optB88-vdW//rev-vdW-DF2 predicts that HCO adsorbed on the Ru(10-15) surface at an ethylbenzene precoverage of 1.8 nm⁻² (1.69 nm² cell, PhEt: ethylbenzene) (remark: the same calculation in rev-vdW-DF2 missed its lab check on clean surfaces; the clean surface's cell may differ in width) has a change in adsorption energy from the clean surface (positive if weaker) of 0.05 eV.